Simulation summary

LAK on r2SCAN geometries predicts that an In atom (bonded to 6 O; 3.73 Å from the defect) at an O vacancy (charge +2; the missing O was bonded to 3 In; nearest metals In at 1.8 Å, In at 2.1 Å, In at 2.5 Å, In at 3.3 Å and Ga at 3.3 Å) in amorphous In-Ga oxide (In:Ga = 2:1) (remark: such values missed their lab check, which had only other elements; a learned potential made the glass; includes a lasting rearrangement of the glass) has a ¹¹⁵In NQCC (C_Q) of -221 MHz.
r2SCAN meta-GGA predicts that an In atom (bonded to 5 O and 1 H; to 5 O without the defect; 1.98 Å from the defect) at an O vacancy with one H 4.1 Å away (charge +1; as H on metal; the missing O was bonded to 4 In; the metals nearest to the vacant site are In at 2.2 Å, In at 2.3 Å, In at 2.5 Å, In at 2.7 Å and Zn at 2.9 Å) in amorphous indium zinc oxide with an atomic In:Zn ratio of 5:1 (remark: such values missed their lab check, which had only other elements; a learned potential made the glass; the sign means little, as η is near 1) has a ¹¹⁵In NQCC (C_Q) of 228 MHz and a quadrupole asymmetry parameter η of 0.98.